RPBE predicts that Zn at the Σ5 (001) twist grain boundary in fcc Ir (one solute atom per 0.74 nm²) (remark: only its sign in r2SCAN was checked against measurements) has a Rice-Wang change in cleavage work per impurity atom (negative when embrittling), impurity at its minimum-energy site on either cleaved surface of -0.83 eV.
ωB97M-V//r²SCAN+rVV10 predicts that the reaction O-H* + O-Sn(OMe)3* → (O)2Sn(OMe)2* + MeOH (later ligand exchange; following O-H* + Sn(OMe)4 → O-Sn(OMe)3* + MeOH; the grafted Sn is bonded to one O and one OH of the surface) on hydroxylated rutile-SnO2(110) carrying 4.7 terminal OH nm⁻² and 4.7 bridging OH nm⁻² (A = 1.29 nm² per surface cell) (remark: not checked against measurements; sensitive to the slab's thickness; the starting surface has a lower form) has an energy change of reaction, final state = separated products of 0.96 eV, a reaction energy to the separated products at the best site found of 0.94 eV, a ΔE(ads. products), pre-desorption reaction energy of 0.14 eV and a desorption energy E_des (gaseous product) of 0.82 eV.
HSE06 on r²SCAN geometries gives Be substituting for In at the In-core 60° perfect dislocation in indium phosphide (space group F-43m, cubic) (Burgers vector 1/2⟨110⟩, line along ⟨110⟩, glide plane (111), core structure: glide set, with a 5/7 ring and a single period, one defect per 16.7 Å of line) (remark: not checked against measurements; includes the potential of a charged line, which depends on the cell) a (+1/-1) transition level above the bulk valence band maximum for the defect at the dislocation core of 0.53 eV.
r2SCAN gives F on O's site next to a vacancy of O in HfSiO4 (space group I41/amd) (charge -1) (remark: such values missed their lab check) an initial-state Si 2p core-level binding energy shift relative to the pristine crystal for an atom 1.6 Å from the defect center of -1.70 eV, an initial-state O 1s core-level binding energy shift relative to the pristine crystal, averaged over 2 atoms at 2.5 Å from the defect center (lower value of 2 inequivalent site types at that distance) of -0.64 eV, an initial-state O 1s core-level binding energy shift relative to the pristine crystal, averaged over 2 atoms at 2.5 Å from the defect center (higher value of 2 inequivalent site types at that distance) of -0.20 eV, an initial-state O 1s core-level binding-energy shift relative to the perfect crystal (single atom 3.1 Å from the defect center, lower value of the 2 inequivalent sites at that distance) of -0.30 eV, an O 1s BE shift vs. defect-free bulk in the initial-state approximation (single atom 3.1 Å from the defect centre, higher-valued of 2 environments at this distance) of -0.08 eV and an O 1s core-electron binding energy shift ΔCEBE referenced to defect-free bulk (initial-state model, mean of 2 atoms at a distance of 3.8 Å from the defect centre) of -0.22 eV.
r²SCAN+rVV10 predicts that a single chlorine adatom supported on monolayer SnS2 in the 1T phase has a nearest S neighbor distance at the minimum-energy binding site of 2.38 angstrom, a perpendicular height over the clean surface's highest atom, in the most favorable site of 2.11 angstrom, a Bader charge at the preferred adsorption site of -0.30 e and an absolute value of the Hirshfeld-projected spin moment on the adatom, most stable site of 0.47 μ_B.
r²SCAN ΔSCF gives an In atom (neighbours O at 2.05, 2.13, 2.15, 2.28 and 2.29 Å; H at 1.92 Å; nearest metal In at 3.19 Å; 1.92 Å from the defect) at interstitial H (charge -1; as H on metal; nearest metals In at 1.9 Å, In at 2.1 Å, Ga at 2.3 Å, Ga at 2.6 Å and In at 2.8 Å) in a-InGaZnO (In:Ga:Zn = 10:1:1) (remark: not checked against measurements; a learned potential made the glass; usually not the lowest form at this charge; without the cell's charged background, about 0.2 eV higher per unit of positive charge) an In 3d XPS binding energy shift vs. the mean over In atoms in the defect-free film of -0.40 eV.
HSE06-D3(BJ) on r²SCAN+rVV10 geometries predicts that an antiparallel heterostructure with CdI2-type ZnCl2 as the upper layer and PtS2 as the lower layer, AbC AcB stacked (site order bottom to top, uppercase = anion, coherently strained layers) (remark: not checked against measurements) has an electrostatic potential of the top vacuum region relative to the bottom one of 148.8 mV.
r²SCAN+rVV10 gives polar orthorhombic (Pca21) HfO2 with La on 6.25% of the cation sites and compensating vacancies on 1.56% of the O sites ((001) film at +1% biaxial strain, one quasi-random Hf30La2O63 cell, uniform polarization reversal with oxygen crossing the cation planes, through Pbcm) (remark: this method missed its lab check; real films switch at far lower fields) an Ec,int from the path's maximum slope, forward direction of 17.3 MV/cm and an ideal coercive field from the steepest point of the switching energy profile, backward of 17.1 MV/cm.